Simulation summary

Crystal, Space group, Case, Functional, Result
InCu4, Imma, -, HISS, electronic density of states near the Fermi level (within about 0.2 eV) 0.227 states/eV per atom
Ti3TaSr4O12, Im-3m, -, r²SCAN+SOC, electronic density of states near the Fermi level (within about 0.4 eV) 0.172 states/eV per atom
Y2CBr2, R-3m, "sheet, 2 layers", HSEsol+SOC, calculated lowest direct band-gap energy E_dir 1.630 eV; m_h* (harmonic average over directions) 0.689 m₀
(0 1 0) HgCd4Te5 surface, Cm, 6.9 Å thin film, PBEsol, ionisation energy 5.17 eV
Ba4SiCl4, C2/m, "(001) surface, 9.7 Å film", HSE06, ionisation energy 2.93 eV
Zr4V2C3N3, P3m1, "Co substituting for V (next to 6 N), 1 in 6", r²SCAN+rVV10, electronic density of states near the Fermi level (within about 0.4 eV) 0.300 states/eV per atom; spin polarization P close to the Fermi level 12.25 %; max. atomic spin moment m_s 2.019 μ_B
SnHf2Sb3, P-4m2, -, OFR2, electronic density of states near the Fermi level (within about 0.4 eV) 0.353 states/eV per atom
Rh2PtIn, P4/mmm, "neutral Pt vacancy, 32-atom cell", WC, electronic density of states near the Fermi level (within about 0.4 eV) 0.985 states/eV per atom